First-principles data

Within r2SCAN, NiOsO4 (space group Cmmm) (temperature: 300) is found to have a proportion of heat-carrying phonon scattering due to four-phonon interactions in an r2SCAN BTE calculation at 300 K of 2.7 % and a κ-weighted median phonon MFP (r2SCAN, BTE, 300 K) of 49.7 nm.
Within PBEsol, the (112) surface plane of Mn2RhPb (space group I-4m2) is found to have an E_vac − EF of 4.3 eV.
Ca3Tc2O7 (space group Cmc21) was studied in HSE06, where its volume per atom equals 12 Å³ per atom.
Ni2MnTe3 (space group P21/m) was studied in r2SCAN (remark: the magnetic order is undecided), where its maximum magnetic moment on an individual atom equals 3.85 Bohr magnetons, its Js equals 0.00 T, its absolute value of the spin polarization at EF equals 0.00 % and its energy of the lowest non-ferromagnetic order relative to the ferromagnetic state equals -3 meV per magnetic atom.
Within a photovoltaic cell's simulation (drift-diffusion, with HSE06's gap and AMSET on r2SCAN's bands), lanthanum diarsenide (LaAs2) (space group P21/c) is found to have an optical-to-electrical conversion efficiency under 638 nm laser irradiation of 0.821 %, a FF under 638 nm laser irradiation of 33 %, a short-circuit responsivity under a 638 nm laser of 509 mA/W and an open-circuit photovoltage under laser excitation at 638 nm of 0.05 V.
CoPt3O6 (space group Cmmm) was studied in PBEsol+DMFT at 600 K, paramagnetic, where its largest unscreened (instantaneous) local moment along one axis within DMFT equals 2.93 Bohr magnetons, its maximum single-axis long-lived local moment of the paramagnetic phase from DMFT equals 2.91 Bohr magnetons and its DMFT band gap in the paramagnetic phase equals 0.4 eV.
FeNi9Ga2 (space group P4/mmm) was studied in r2SCAN, where its shear modulus equals 99 GPa and its elastic modulus equals 256 GPa.
Within r2SCAN, the (100) surface plane of LiCr2(PO4)3 (space group Cc) is found to have a γ_surf of 0.7 J m-2.